DFT results

GFN1-xTB (tight binding) predicts that In4AlP4As (R3m) (biaxial ε∥ = +1%, (11-20) plane) has a strain energy of 1.694 meV/atom and an average in-plane stress (tensile positive) of 1.066 GPa.
r²SCAN+D3(BJ) predicts that Zr2TaS5Te (Cm) (biaxial ε∥ = -1%, (001) plane) has a strain energy of 2.071 meV/atom and an average in-plane stress (tensile positive) of -1.433 GPa.
MACE-MPA-0 (machine-learned potential) gives RbCrVCl6 (P-31c) (biaxial ε∥ = +0.5%, (0001) plane) a strain energy of 0.221 meV/atom and an average in-plane stress (tensile positive) of 0.222 GPa.
PET-OMAD-S (machine-learned potential) gives Ag5Al4 (Immm) (biaxial ε∥ = +1.2%, (010) plane) a strain energy of 1.456 meV/atom and an average in-plane stress (tensile positive) of 1.161 GPa.
PET-MAD-S 1.6 (machine-learned potential) predicts that cubic Hf3N4 (+3% biaxial strain in (110), no Poisson relaxation) has a strain energy of 25.04 meV/atom and an average in-plane stress (tensile positive) of 10.18 GPa.
PBEsol gives eta-AuSn4 (Ccce) (+3.6% uniaxial strain along [100]) (remark: doubtful) a strain energy of 5.743 meV/atom.
PBEsol gives pyrochlore-type Sc2Si2O7 (applied [001]–[110] shear of +4.5%) a strain energy of 8.172 meV/atom and a shear stress τ of 6.372 GPa.
SevenNet-l3i5 (machine-learned potential) gives Ta8Co (I4/mmm) (-3% biaxial strain in (001), no Poisson relaxation) a strain energy of 46.81 meV/atom and an average in-plane stress (tensile positive) of -15.45 GPa.